Simulation summary

PBEsol gives tetragonal ZnTl2GeS4 (I-42m, #121) (at the lattice parameters of Tl2CdGeS4) a minimum optical phonon frequency ω_min at the Γ point (imaginary modes negative) of 11.21 1/cm. r²SCANh gives In4AlSb5 (R3m) a cell volume per atom of 33.7 A^3/atom. PBEsol gives tetragonal Pt2BaAs (I-42d, #122) (uniaxial strain ε = -1% along [110]) a calculated band gap E_g of 0.00 eV. GAM predicts that In3AlAs2Sb2 (P3m1) has a minimum optical phonon frequency ω_min at the Γ point (imaginary modes negative) of 32.54 1/cm. r²SCAN+D3(BJ) predicts that tetragonal AlPS4 (I-4, #82) has a calculated band gap E_g of 2.68 eV. HISS gives ZrVCSi (P-3m1) (on the lattice of TiVCSi) a calculated band gap E_g of 0.00 eV. PBEsol gives MgCdS2 (P4/mmm) a minimum optical phonon frequency ω_min at the Γ point (imaginary modes negative) of 76.85 1/cm. r²SCAN+D3(BJ) predicts that tetragonal Bi2O2BrI (P4mm, #99) has a CBM effective mass of 0.36 mₑ. r²SCAN+D4 gives tetragonal CdCs3H5 (I4/mcm, #140) a cell volume per atom of 24.2 A^3/atom. r2SCAN gives WMo2 (P4/mmm) (on the lattice of TaMo2) an avg. NN distance r_NN of 2.766 angstrom and an average of the 8 shortest interatomic distances from the W site of 2.767 angstrom. PET-MAD-S 1.6 (machine-learned potential) predicts that monoclinic Sn2SrCs2Se4 (C2/m, #12) has a cell volume per atom of 35.5 A^3/atom. LAK predicts that tetragonal ZnMg2O3 (P42/mmc, #131) (remark: doubtful: it includes the strain energy of another functional's geometry) has an E_f of -2.48 eV/atom.